| formula | space group | theory | calculated band gap Eg [eV] |
|---|---|---|---|
| PdPt3 | Pm-3m | HSE06 | 0.00 |
| Nb6RuIn | Pm-3 | r²SCAN | 0.00 |
| orthorhombic Ra3ThSe7 | Imm2 | r2SCAN+rVV10 | 1.28 |
| clinopyroxene CaCoSi2O6 | - | GW (G0W0@r2SCAN) | 4.41 |